Computed values

We ran DFT-HSE06 on a La atom occupying a Hf lattice site next to a Nb atom occupying a Hf lattice site (LaHf–NbHf) in monoclinic HfO2 (P21/c, #14) (charge +1, spin 1/2, about C1 symmetry, nucleus: O with 2 Hf at 2.04 to 2.09 Å, 1 O at 2.09 Å and 1 La at 2.35 Å, 2.09 Å from the atom with the most spin) and found that its oxygen-17 hyperfine interaction tensor eigenvalue closest to zero is 19.3 MHz, its ¹⁷O HFC principal value Aii (second largest in magnitude) is 20.7 MHz, its principal component of A(¹⁷O) with the largest absolute value is -214 MHz and its core contribution to the ¹⁷O Fermi contact term is 66.9 MHz.